{"formula": "tetragonal AlCu5Co(100) surface", "sg": "I4mm", "case": "t_film = 6.5 Å", "xc": "GGA-PBEsol", "workfunction [eV]": 4.41}
{"formula": "MgY2CrB", "sg": "P4/mmm", "xc": "r²SCAN", "cell volume per atom [Å^3/atom]": 22.3}
{"formula": "hexagonal Rh6CaBaGe4", "sg": "P6/mmm", "xc": "MS-B86bl", "remark": "doubtful", "electronic DOS in a window of about ±0.4 eV centered on the Fermi energy [states/eV per atom]": 0.396}
{"formula": "rhombohedral Pd3Sr2Ge", "sg": "R-3m", "case": "neutral vacant Sr site, 24-atom supercell, referenced to the pure elements", "xc": "SevenNet-0 (machine-learned potential)", "formation enthalpy [eV]": 1.10}
{"formula": "orthorhombic CsO2Cl(100) surface", "sg": "Cmcm", "case": "t_film = 12.9 Å", "xc": "HSE", "calculated smallest direct gap [eV]": 4.235}
{"formula": "monoclinic Cr2GaRbO8", "sg": "C2/m", "case": "Nb incorporated on the Cr sublattice, 1/6 substitution", "xc": "r²SCAN", "M_tot per cell [μB]": 1, "maximum spin magnetic moment on a single atom [μB]": 0.720}
{"formula": "orthorhombic Te(010) surface", "sg": "P212121", "case": "t_film = 8.5 Å", "xc": "GGA-PBEsol", "E_vac − E_VBM [eV]": 4.61, "measured": "Te (P3121): ionisation energy 4.9 eV (photoemission threshold)"}
{"formula": "monoclinic BiSrBaCl", "sg": "Cm", "xc": "HISS", "directionally averaged hole effective mass (harmonic mean) [m_0]": 0.506}